1. Pb2Hg4STe5 [P3m1]: DFT (PBEsol) volume 35.8 Å³/atom
2. Y-Sc-Ir compound Y$_{3}$ScIr$_{4}$ [P4/mmm]: vdW-DF3-opt2 volume 18.8 Å³/atom
3. Al-Ru-Cu compound Al$_{2}$RuCu [Fm$\bar{3}$m]: r²SCAN+rVV10 volume 13.0 Å³/atom
4. ordered NbW$_{0.5}$Mo$_{0.5}$ [Cmm2]: optB88-vdW volume 16.9 Å³/atom
5. ordered Mg$_{0.25}$Cd$_{0.25}$Zn$_{0.5}$Se [I$\bar{4}$2m]: PET-OMAD-S (machine-learned potential) volume 24.7 Å³/atom
6. Ga$_{3}$AlBAs$_{5}$ [R3m]: DFT (PBEsol) volume 20.9 Å³/atom
7. RbCrF6 [R-3]: r²SCAN+rVV10 volume 14.2 Å³/atom
8. Fr$_{2}$WOCl$_{5}$ [I4mm]: SG4 volume 31.2 Å³/atom